Computed values

formula, case, method, remark, "integral reaction energy at this coverage, averaged from zero coverage [eV]", ΔE_r averaged over the coverage interval starting at 11.8 nm⁻² and ending at this coverage [eV]
initially clean Cu(100) after adsorption of 15.8 S atoms per nm², "reaction 1/2 S2(g) → S(surface), 1.01 nm² cell", RPBE//r2SCAN+rVV10, "r2SCAN+rVV10 missed its lab check; a rebuilt layer, which a real surface needn't reach", -1.07, -0.51